Crystal  System  Method  Remark  Site-averaged initial-state O 1s CLBE shift relative to the same sites without the defect [eV]
amorphous InGaZnO4  11 non-hydroxyl O atoms (those within 4 Å of the defect) at interstitial H (charge -1; as a hydroxyl; nearest metals Zn at 2.6 Å, Zn at 2.7 Å, In at 2.7 Å, Ga at 3.1 Å and Ga at 3.3 Å)  r²SCAN  not checked against measurements; a learned potential made the glass; metals trap two of the electrons, and in HSE06 such forms are almost never as stable as charge +1; includes a lasting rearrangement of the glass; without the cell's charged background, about 0.2 eV higher per unit of positive charge  0.04